Calculated properties

With ωB97M(2)//PBE0-D3(BJ), we obtain for the gas-phase reaction HfI4 + H2S → HfI3(SH) + HI (remark: not checked against measurements) a reaction enthalpy change, ΔH<sub>rxn</sub> (298 K) of 55.9 kJ mol⁻¹.

Calculations on the gas-phase reaction MoO2F2 → MoO2F + F with r²SCAN-D4//PBE0-D3(BJ) yield a molar enthalpy of reaction at 298 K of 563.9 kJ mol⁻¹.

With r²SCAN+rVV10//PBE0-D3(BJ), we obtain for the gas-phase reaction Al(C2H5)2(hfac) → Al(C2H5)(hfac) + C2H5 (hfac: hexafluoroacetylacetonate) (remark: not checked against measurements) a molar enthalpy of reaction at 298 K of 211.5 kJ mol⁻¹.

Calculations on the gas-phase reaction SeH(OiPr) → SeH(OH) + propene with PBE0-D3(BJ) (remark: not checked against measurements) yield a reaction enthalpy change, ΔH<sub>rxn</sub> (298 K) of 80.1 kJ mol⁻¹ and an entropy of reaction, ΔS<sub>rxn</sub> (T = 298 K, P = 1 bar) of 173 J/(mol K).

With PBE0-D3(BJ), we obtain for the gas-phase reaction Sn(NHtBu)4 → Sn(NH2)(NHtBu)3 + Me2C=CH2 (remark: not checked against measurements) a reaction enthalpy change, ΔH<sub>rxn</sub> (298 K) of 69.0 kJ mol⁻¹ and an entropy of reaction, ΔS<sub>rxn</sub> (T = 298 K, P = 1 bar) of 201 J/(mol K).

Calculations on the gas-phase reaction AlH2(nPr) → AlH3 + propene with ωB97M(2)//PBE0-D3(BJ) (remark: not checked against measurements) yield a reaction enthalpy change, ΔH<sub>rxn</sub> (298 K) of 110.4 kJ mol⁻¹.

Calculations on the HfF<sub>3</sub> + SiH<sub>3</sub>F abstraction channel of the gas-phase HfF<sub>4</sub> + SiH<sub>3</sub> reaction with PBE0-D3(BJ)//ωB97X-D3(BJ) (remark: the same calculation in ωB97M-V missed its lab check on transition metals' reaction enthalpies; strong spin-orbit coupling is left out) yield an enthalpy change from reactants to products at 298 K of 39.2 kJ mol⁻¹.

Calculations on the gas-phase reaction P(OtBu)3 + H2O → P(OH)(OtBu)2 + tBuOH with CCSD(T)//PBE0-D3(BJ) (remark: not checked against measurements) yield a reaction enthalpy change, ΔH<sub>rxn</sub> (298 K) of 2.8 kJ mol⁻¹.